Formula; Symmetry; Theory; Remark; Formation energy [eV atom⁻¹]
trigonal ZrSeTe; P3m1, No. 156; HSE06+D3(BJ); doubtful: it includes the strain energy of another functional's geometry; -1.28